We ran r2SCAN meta-GGA on PbMgRbCs [Ama2] and found that its field gradient Vzz (Pb) is 10.2 ×10²¹ V/m² and its field gradient's asymmetry (Pb) is 0.41.